Computed values

With ωB97X-D3(BJ), we obtain for gaseous AsCl2(OiPr)⁻ (doublet, anion of: dichloro(isopropoxy)arsine) a minimum As–Cl distance between central atom and ligand of 2.461 Å, a longest center-to-ligand As–Cl distance of 2.510 Å, an interatomic distance d(As-O) of 1.773 Å, a Cl-As-Cl bond angle of 166 °, a smallest Cl–As–O valence angle of 90 ° and a largest chlorine–arsenic–oxygen bond angle of 92 °.